Simulation summary

According to GGA-PBE, the (010) surface of Mg5S3Se2 (Cm) (4.1 Å film) has an electron affinity χ of 3.22 eV.

At the rVV10 level, the (100) facet of tetragonal Al<sub>2</sub>InP<sub>3</sub> (I-4m2) (7.9 Å thick) shows an electron affinity χ of 4.32 eV.

At the GGA-PBE level, the (110) facet of chalcopyrite InLiTe<sub>2</sub> (13.8 Å thick) shows an electron affinity χ of 3.99 eV.

According to HSE06@PBE, the (110) facet of zinc-blende GaP (F-43m) (5.8 Å thick) has an electron affinity χ of 4.71 eV. In the lab, it shows an electron affinity of 3.45 eV (single crystal, (110) face, cleaved surface, approximate preliminary value, photoemission).

At the GGA-PBEsol level, the (111) facet of antifluorite Li<sub>2</sub>O (7.9 Å thick) shows an electron affinity χ of 0.93 eV.

At the PW91 level, the (010) surface of Ta2O5 (Cmmm) (19.5 Å film) shows an electron affinity χ of 4.54 eV. Experiment gives Ta2O5 (phase not stated) an electron affinity of 3.3 eV.

At the GGA-PBEsol level, the (10-10) facet of trigonal SeSn<sub>3</sub>Te<sub>2</sub> (P-3m1) (15.1 Å thick) shows an electron affinity χ of 4.17 eV.

At the HSE06@PBE level, the (010) surface of SnGe2Te3 (Cm) (8.5 Å film) shows an electron affinity χ of 3.74 eV.

At the optB88-vdW level, the (11-20) surface of PbSnTe3 (R3m) (6.5 Å film) shows an electron affinity χ of 4.66 eV.

At the r²SCAN level, the (100) facet of tetragonal CSi<sub>5</sub> (I-4m2) (3.6-Å-thick slab passivated with hydrogen) shows an electron affinity χ of 3.32 eV.

At the PBE+U+D3(BJ) level, the (11-20) facet of trigonal AlCu<sub>2</sub>InO<sub>4</sub> (P-3m1) (6.2 Å thick) shows an electron affinity χ of 4.31 eV.

At the HSE level, the (11-20) facet of rhombohedral ordered Cd<sub>0.5</sub>Hg<sub>0.5</sub>Te (R3m) (4.6 Å thick) shows an electron affinity χ of 3.29 eV.

According to PBE+D3, the (110) facet of rock-salt BrRb (14.5 Å thick) has an electron affinity χ of 1.65 eV.

According to HSE06@PBE, a two-dimensional structure of orthorhombic S<sub>3</sub>Sb<sub>2</sub> (Pnma) (1L) has an electron affinity χ of 3.95 eV.

At the GGA-PBE level, the (110) facet of orthorhombic CaO<sub>3</sub>Se (Pnma) (10.3 Å thick) shows an electron affinity χ of 2.00 eV.

According to GGA-PBEsol, the (100) surface of Pb2SnTiO6 (I4/m) (5.7 Å film) has an electron affinity χ of 2.18 eV.

According to PBE+D3(BJ), a two-dimensional structure of monoclinic Se<sub>4</sub>SnTi (P2<sub>1</sub>/m) (1L) has an electron affinity χ of 5.29 eV.

At the GGA-PBEsol level, the (11-20) facet of rhombohedral GeSSnTe (R3m) (4.2 Å thick) shows an electron affinity χ of 3.85 eV.

At the HSE06@PBE level, a two-dimensional structure of GeS<sub>2</sub>Se<sub>2</sub>Sn (remark: doubtful) shows an electron affinity χ of 5.26 eV.

At the r²SCAN level, a (111) thin film of Ag<sub>2</sub>O (approximately 11 Å thick) shows an electron affinity χ of 4.47 eV.

According to r²SCAN, the (110) facet of tetragonal ordered Mg<sub>0.5</sub>Zn<sub>0.5</sub>O (P4/mmm) (8.6 Å thick) has an electron affinity χ of 3.01 eV.

At the GGA-PBE level, the (010) facet of orthorhombic O<sub>4</sub>SiTi (Cmmm) (12.5 Å thick) shows an electron affinity χ of 6.50 eV.

According to MS2, the (11-20) facet of trigonal ordered CdS<sub>0.5</sub>Se<sub>0.5</sub> (P3m1) (6.3 Å thick) has an electron affinity χ of 3.92 eV.

According to HSE06@PBE, the (10-10) facet of layered hexagonal AlN (11.5 Å thick) has an electron affinity χ of 2.60 eV. Experimentally, AlN (wurtzite, P63mc) has an electron affinity of 1.9 eV (298 K).

According to GGA-PBEsol, the (11-20) facet of rhombohedral Cd<sub>5</sub>S<sub>3</sub>SeTe (R3m) (6.4 Å thick) has an electron affinity χ of 4.09 eV.

According to rev-vdW-DF2, the (100) facet of tetragonal CGe<sub>2</sub>Si<sub>3</sub> (I-4m2) (3.6 Å thick) has an electron affinity χ of 4.36 eV.

At the LAK level, the (010) facet of orthorhombic Al<sub>5</sub>As<sub>2</sub>P<sub>2</sub>Sb (Imm2) (8.1 Å thick) shows an electron affinity χ of 4.00 eV.

According to rSCAN, the (10-10) facet of wurtzite AlAs (P6<sub>3</sub>mc) (3.5 Å thick) has an electron affinity χ of 3.07 eV. In the lab, AlAs (F-43m) shows an electron affinity of 3.5 eV (approximate value).

According to r²SCAN, a two-dimensional structure of SSe<sub>4</sub>Sn<sub>3</sub>Te (remark: doubtful) has an electron affinity χ of 5.15 eV.

According to PBE+D3(BJ), the (10-10) facet of wurtzite MgTe (P6<sub>3</sub>mc) (16.0 Å thick) has an electron affinity χ of 3.42 eV.

According to LAK, the (100) facet of triclinic Ge<sub>2</sub>Sb<sub>2</sub>Te<sub>5</sub> (P-1) (10.2 Å thick) has an electron affinity χ of 4.18 eV.

According to GGA-PBEsol, a two-dimensional structure of MoSe<sub>2</sub> (+0.5% in-plane biaxial strain) has an electron affinity χ of 3.85 eV.